DFT results

| formula | space group | method | maximum n-type thermoelectric figure of merit at 900 K (κ$_{L}$ scaled from 300 K) |
|---|---|---|---|
| lutetium tellurate | P4$_{2}$/mnm | derived from AMSET without the carriers' screening of phonons (r²SCAN's bands fitted to HSE06's, with spin-orbit coupling), and from the phonons' Boltzmann equation (r²SCAN) | 0.0447 |